Calculated properties

Q: What does r2SCAN+rVV10 give for a neutral As atom on N's site in clean AlN(000-1)-2×2 with Al adatoms (1.00 nm² cell)?
A: The Bader charge of the As atom (in the top atomic layer (a site that bears an adatom)) is -2.17 e, the Bader charge of the As atom (in the top atomic layer (a threefold site)) is -2.12 e, the Bader partial charge on arsenic in the 3rd atomic layer is -2.22 e and the net Bader charge on the As atom, fifth atomic layer is -2.29 e.

Q: What does r2SCAN with semicore states give for an O atom (bonded to 2 In and 1 Zn at 1.90 to 2.08 Å) in a-InZnO (In:Zn = 2:1) (defect-free, quenched sample 7) (remark: such values missed their lab check; a learned potential made the glass)?
A: The ¹⁷O quadrupolar coupling constant C_Q is 5.29 MHz.

Task: estimate the rev-vdW-DF2 result for the reaction SiH2Cl2* → SiH2Cl* + Cl* on Ni-terminated δ-Ni2Si(100) (axes b < a < c) precovered with 5.7 CO per nm² (1.05 nm² cell) (remark: this method missed its lab check on clean surfaces' barriers; the layer rearranges into a higher form than its reference, and a lower one may exist; an adsorbed state may be short-lived; the barrier may be too high, as the path starts above the reactants' lowest state; the saddle has no imaginary mode on a rigid slab; the barrier may be too low, as DFT didn't follow the whole path).
Answer: intrinsic activation energy of the surface step, from the adsorbed reactant 0.98 eV

Task: estimate the PBEsol ΔSCF on r2SCAN+rVV10 geometries result for a C atom (in a molecule with no bond to the surface; bonded to 3 H and O) of intact adsorbed Hf(MeCp)2Me(OMe) on β-Si3N4(0001) surface with 6.0 NH2 and 6.0 NH groups per nm² (coverage 0.67 per nm²) (remark: not checked against measurements).
Answer: core-level C 1s binding-energy shift (relative to C bonded to 3 H and O in gaseous Hf(MeCp)2Me(OMe)) -1.38 eV

Task: estimate the B2GP-PLYP-D3(BJ)//ωB97X-D3(BJ) result for the gas-phase ion-pair formation e⁻ + LaPhCl2 → LaCl2⁺ + Ph⁻ + e⁻ (remark: not checked against measurements).
Answer: 0 K thermochemical threshold energy 8.32 eV

Task: estimate the HSE06 ΔSCF on r2SCAN geometries result for N on O's site next to Zr on Hf's site in monoclinic HfO2 (space group P21/c) (charge -1, on the O site with 4 Hf at 2.14 to 2.25 Å, atom: Hf with 6 O at 2.06 to 2.26 Å and 1 N at 2.12 Å, 2.1 Å from the defect) (remark: such values missed their lab check, which had only other elements; the frozen core may make Hf's shifts 10 to 20% too large).
Answer: change in hafnium 4f binding energy from its perfect-crystal value -0.66 eV

Q: What does RPBE//rev-vdW-DF2 give for WOCl4* dissociation to WOCl3* + Cl* over Cl-precovered (6.4 nm⁻²), Si-terminated tetragonal WSi2(112) (1.24 nm² cell) (remark: the layer has a lower arrangement that the search missed; the surface itself rearranges; may include a further rebuilding of the surface; any barrier to entering the layer is left out; only an estimate, as no saddle converged)?
A: The ETS relative to the gas-phase reactant is 1.54 eV.

Q: What does GGA-PBEsol give for the band of the C-C stretch of CH bonded to two C and Ru (mixed with the bend of CH bonded to two C and Ru; scissor of CH2 bonded to two C; one mode per cell) at the reacting site after the step Ru(chd)(CO)3 → Ru(chd)(CO)2* + CO (chd = 1,3-cyclohexadiene) on hydroxylated α-Al2O3(0001) (15.3 bridging OH/nm²) (1.4 nm² cell) (remark: not checked against measurements; the product may have lower forms)?
A: The IIR per cell (E ⊥ surface) is 1.8 km/mol.

Task: estimate the optB88-vdW//rev-vdW-DF2 result for the reaction Ni(CH2CHCH2)(Cp)* + H* → Ni(CH2CHCH2)* + CpH* on Ni/Si-terminated NiSi(010) (axes b < a < c) (remark: this method puts whole depositions too far uphill).
Answer: reaction energy with each species adsorbed separately -1.80 eV

Task: estimate the HSE result for rhodium substituting for silicon in 4H-SiC (4H polytype, charge -2, spin 3/2, on the hexagonal site of Si, about C3v symmetry, nucleus: C with 4 Si at 1.86 to 1.91 Å, 4.77 Å from the atom with the most spin, mean of 9 alike).
Answer: smallest-magnitude principal component of the carbon-13 HFC tensor 5.14 MHz, principal ¹³C hyperfine coupling constant of intermediate magnitude 5.16 MHz, ¹³C hyperfine tensor eigenvalue with the largest absolute value 7.30 MHz and part of the ¹³C hyperfine constant a_iso due to core-electron spin polarization -0.55 MHz

Q: What does HSE give for cobalt substituting for gallium in ZnGaInO4 (space group P2/m, No. 10) (Ga and Zn ordered in rows, charge -1, spin 3/2, about Cs symmetry, nucleus: O with 1 Ga at 1.85 Å, 2 Zn at 1.95 to 2.19 Å and 1 Co at 2.02 Å, 2.02 Å from the atom with the most spin, mean of 2 alike)?
A: The smallest-magnitude principal value of the ¹⁷O hyperfine tensor is -10.2 MHz, the ¹⁷O A-tensor eigenvalue of intermediate magnitude is -11.5 MHz, the oxygen-17 hyperfine interaction tensor eigenvalue farthest from zero is -17.3 MHz and the core contribution to the ¹⁷O Fermi contact term is 1.59 MHz.

Task: estimate the optB86b-vdW on r2SCAN geometries result for cadmium substituting for titanium in Ti5Si3 (space group P6_3/mcm, No. 193) (the lowest of the inequivalent sites, rich limits set by the pure elements or spontaneous vacancies, ignoring other compounds) (remark: not checked against measurements).
Answer: Cd impurity formation energy in the Ti-rich limit, referenced to bulk Cd 1.85 eV and Cd impurity formation energy in the Si-rich limit, referenced to bulk Cd 0.61 eV

Task: estimate the RPBE on r2SCAN geometries result for an extra Ag atom in amorphous W2N (relaxed from the largest voids, mean over sites) (remark: the same calculation in r2SCAN missed its lab check; a learned potential made the glass; other atoms move most in some hops; the glass settled further at some sites; an estimate, as the glass settled further at some sites; single hops understate the barrier to diffusion).
Answer: solution energy at the transition state of the lowest-barrier hop (bulk Ag reference) 3.26 eV

Q: What does harmonic transition-state theory on RPBE//rev-vdW-DF2 give for the splitting of surface-bound SiClI3 into surface-bound SiClI2 and one iodine adatom on the molybdenum/silicon-terminated (110) face of tetragonal MoSi2 (remark: the barrier may be too low, as DFT didn't follow the whole path)?
A: The log10 k_fwd (s⁻¹) at 200 °C is 9.4, the log10 k_fwd (s⁻¹) at 300 °C is 9.9, the log10 k_fwd (s⁻¹) at 400 °C is 10.3, the log10 kb (s⁻¹ per site, unit coverages) at 300 °C is 2.2 and the reactive sticking coefficient at 300 °C (log10) is 0.0.

Task: estimate the harmonic transition-state theory on r2SCAN+rVV10//rev-vdW-DF2 result for HCHO* → CH2* + O* on Cp-precovered Ru(0001) (1.9 Cp/nm²) (1.59 nm² cell) (remark: the same calculation in rev-vdW-DF2 missed its lab check on clean surfaces' barriers; any barrier to entering the layer is left out).
Answer: log10 γ (reaction probability per gas-phase collision with the surface, no blocking by the layer, 300 °C) 0.0

Q: What does r2SCAN+rVV10 give for the reaction Si-H* + Ti(NMe2)4 → Si-Ti(NMe2)3* + HNMe2 (ligand exchange on a hydrogen-ended surface) on silicon (111) surface with one Si–H bond per top-layer atom (1.15 nm² cell)?
A: The change in slab dipole per cell along the outward normal from before to after the step, once any volatile product has left is 0.72 e Å.

Task: estimate the r²SCAN result for amorphous SiOCN with 11% H and one added Ge atom (charge +2, mean over cells' lowest sites) (remark: this method missed its lab check; the glass is a bond-switching model).
Answer: NN distance around Ge 2.04 Å

Task: estimate the r²SCAN result for substitutional vanadium on an zirconium site in a-ZrB2 (mean over sites) (remark: a learned potential made the glass).
Answer: electrons lost by V according to Bader charge analysis 1.05 e, atomic volume of V from Bader analysis 11.2 Å³, V magnetic moment 0.3 μB and NN distance around V 2.23 Å

Task: estimate the RPBE on r2SCAN geometries result for vacancy-mediated vanadium diffusion in AlTi2N (space group P6_3/mmc, No. 194) (on Al's site, paired with a vacancy of Al) (remark: the same calculation in r2SCAN missed its lab check; an upper bound).
Answer: diffusion activation energy at constant vacancy concentration 0.85 eV

Q: What does ωB97M-V//r2SCAN+rVV10 give for a neutral As atom on P's site in adsorbate-free GaP(001) in the 2×4 mixed-dimer structure (2.36 nm² cell) (remark: r2SCAN+rVV10 missed its lab check)?
A: The E_seg, 7th atomic layer → surface layer, negative if favorable is -0.31 eV, the segregation energy from the seventh atomic layer to the third atomic layer (negative if favourable) is -0.15 eV and the ΔE_seg from atomic layer 7 to atomic layer 5 (top layer = 1), negative if favourable is -0.06 eV.

Q: What does HSE give for a substitutional mercury impurity in C (space group Fd-3m, No. 227) (charge -1, spin 1/2, about C3v symmetry, nucleus: C with 4 C at 1.52 to 1.54 Å, 3.67 Å from the atom with the most spin, mean of 3 alike)?
A: The smallest-magnitude principal component of the carbon-13 HFC tensor is 5.23 MHz, the principal ¹³C hyperfine coupling constant of intermediate magnitude is 5.37 MHz, the ¹³C hyperfine tensor eigenvalue with the largest absolute value is 8.87 MHz and the part of the ¹³C hyperfine constant a_iso due to core-electron spin polarization is -0.90 MHz.

Q: What does r2SCAN+rVV10 give for a top Sn atom (originally bonded to 5 O and 1 F) carrying 4 C2H5 (the surface has 4 F fewer) on fluorinated rutile SnO2(110) surface with F coverage of 9.3 nm⁻² (1.29 nm² cell) (remark: a state may be metastable; sensitive to the slab's thickness)?
A: The net Bader charge on the Sn atom is 1.54 e, the total ligand charge from Bader analysis is -1.34 e, the outward atomic displacement of Sn is 3.90 Å and the number of bonds still linking the Sn atom to the surface is 0.

Task: estimate the RPBE//rev-vdW-DF2 result for the reaction Ir(cyclo[CCHCHCHCH])(CH2CHCHCH2)* → Ir(CH2CHCHCH2)* + cyclo[CCHCHCHCH]* on Ir(100) (remark: this method puts whole depositions too far uphill; an adsorbate's ring lies on the surface, and has nearly left its metal).
Answer: reaction energy with each species adsorbed separately 0.31 eV

Q: What does PBE0-D3(BJ)/SMD//B3LYP-D4 give for the aqueous oxidation of the Si-Sb bond of SiF3-SbH2 (a cluster model of antimony-doped silicon) by peracetic acid (3 further explicit waters, etchant at 1 mol/L, multistep oxidation) (remark: this method missed its lab check)?
A: The Gibbs free energy of association of the separated reactants into the reactant complex at 25 °C is 31.0 kJ/mol, the Gibbs energy of activation for TS1 measured from the separated reactants (Si-O formation and H transfer, 25 °C) is 42.1 kJ/mol, the relative Gibbs energy of the intermediate adduct (25 °C, separated reactants taken as zero) is 27.1 kJ/mol, the Gibbs energy of the second transition state relative to the separated reactants (Si-O forms, Sb-O forms, Si-Sb breaks, O-O breaks and H transfer, 25 °C) is 34.8 kJ/mol and the Gibbs free energy of the product complex relative to the separated reactants at 25 °C is -394.1 kJ/mol.